Simulation summary

Formula & Space group & System & Method & Remark & Result & experiment \\
\hline
SiGe & Pmma & (1 0 0) surface plane, 7.8-Å-thick slab passivated with hydrogen & HSEsol+SOC & - & calculated lowest direct band-gap energy E_dir 1.690 eV & - \\
Ga4BAs4Sb & R3m & (11-20) surface, 5.9 Å film & HISS & - & calculated lowest direct band-gap energy E_dir 0.922 eV & - \\
InGa3Al2P6 & C2 & (100) surface, 17.6 Å film & WC & - & calculated lowest direct band-gap energy E_dir 1.068 eV & - \\
Hf3SSe2Te3 & R3 & - & r²SCAN+rVV10 & doubtful: the gap is so narrow that the bands may be crossed or inverted & calculated lowest direct band-gap energy E_dir 0.905 eV & - \\
CdAg2SiS3Se & Cm & (0 1 0) surface plane, 11.7 Å thick & HISS+SOC & - & calculated lowest direct band-gap energy E_dir 2.764 eV & - \\
Ga4NAs2Sb & I-42m & - & DFT (LDA) & - & calculated lowest direct band-gap energy E_dir 0.160 eV & - \\
ScLuY2O6 & P2_1/c & (0 0 1) surface plane, 8.6 Å thick & HSE03 & - & calculated lowest direct band-gap energy E_dir 4.062 eV & - \\
InAlTe3 & P21/c & (010) surface, 12.2 Å film & HSE12+SOC & - & calculated lowest direct band-gap energy E_dir 1.644 eV & - \\
Cs4KAu5 & P4/mmm & - & DFT-HSE06 & - & calculated lowest direct band-gap energy E_dir 1.448 eV; hole eff. mass (directional harmonic avg.) 0.159 m_e & - \\
Al2GaInO6 & C2/c & (0 0 1) surface plane, 5.2 Å thick & HSE12s+SOC & - & calculated lowest direct band-gap energy E_dir 3.376 eV & - \\
CuSrAs & P-6m2 & (11-20) surface plane, 6.2 Å thick & DFT-r2SCAN & - & calculated lowest direct band-gap energy E_dir 0.157 eV & - \\
SnSc2MgO6 & P-3m1 & (10-10) surface plane, 5.8 Å thick & HSEsol & - & calculated lowest direct band-gap energy E_dir 2.864 eV & - \\
H2PbAlO2F3 & P-1 & - & DFT-HSE06 & - & calculated lowest direct band-gap energy E_dir 6.103 eV & - \\
Cs5HBr4 & I4/mmm & (1 0 0) surface plane, 10.1 Å thick & HISS+SOC & - & calculated lowest direct band-gap energy E_dir 3.726 eV & - \\
Ag4TeO5 & I4/m & - & DFT-HSE06 & - & calculated lowest direct band-gap energy E_dir 1.009 eV & - \\
Al2Ga3NP4 & Cm & (0 1 0) surface plane, 5.6 Å thick & rMS-RPBEl & - & calculated lowest direct band-gap energy E_dir 1.042 eV & - \\
Sn4GeTe5 & I4 & (1 0 0) surface plane, 14.7 Å thick & r²SCAN+SOC & - & calculated lowest direct band-gap energy E_dir 0.694 eV & - \\
Zn3Mg2Se5 & I-4m2 & - & HISS & - & calculated lowest direct band-gap energy E_dir 3.179 eV & - \\
PtSSe & P-3m1 & sheet, 2 layers & rVV10 & - & calculated lowest direct band-gap energy E_dir 0.949 eV & - \\
Al4InSb5 & I-4m2 & - & HISS+SOC & - & calculated lowest direct band-gap energy E_dir 1.596 eV; hole eff. mass (directional harmonic avg.) 0.200 m_e & - \\
ZnCdMg2O4 & P3m1 & (11-20) surface plane, 6.7 Å thick & HSEsol & - & calculated lowest direct band-gap energy E_dir 2.982 eV & - \\
Ge4SeTe3 & P2/c & - & HSEsol & - & calculated lowest direct band-gap energy E_dir 0.755 eV & - \\
SnCa2Te3 & P-3m1 & (11-20) surface plane, 11.1 Å thick & LAK & - & calculated lowest direct band-gap energy E_dir 0.955 eV & - \\
vacancy-ordered double perovskite ZrRb2Cl6 & - & (1 1 1) surface plane, 17.5 Å thick & sX-LDA & - & calculated lowest direct band-gap energy E_dir 4.671 eV & - \\
Ge3SeTe2 & P3m1 & (11-20) surface plane, 8.2 Å thick & DFT-HSE06 & - & calculated lowest direct band-gap energy E_dir 1.428 eV & - \\
Mg5CaAs4 & P-3m1 & (11-20) surface plane, 6.4 Å thick & DFT-PBEsol & - & calculated lowest direct band-gap energy E_dir 0.588 eV & - \\
GaIn3Se4 & Pm & two-dimensional (2D) nanosheet, N = 2 layers & r²SCAN+D3(BJ) & - & calculated lowest direct band-gap energy E_dir 1.499 eV & - \\
CaZrO3 & R3c & (11-20) surface, 8.4 Å film & DFT-PBEsol & - & calculated lowest direct band-gap energy E_dir 3.788 eV & - \\
RhNaS2 & P-3m1 & (11-20) surface plane, 9.0 Å thick & HSE12s & - & calculated lowest direct band-gap energy E_dir 1.361 eV & - \\
LaInOSe2 & Aem2 & (110) surface, 7.9 Å film & DFT-PBEsol & - & calculated lowest direct band-gap energy E_dir 1.392 eV & - \\
AgLiC2 & P-6m2 & - & DFT-HSE06 & - & calculated lowest direct band-gap energy E_dir 3.416 eV & - \\
Sc2S3 & P-3m1 & two-dimensional (2D) nanosheet, 1-layer-thick film & evGW0@r²SCAN & - & calculated lowest direct band-gap energy E_dir 4.939 eV & bulk Sc2S3 (Fddd): band gap = 2.8 eV \\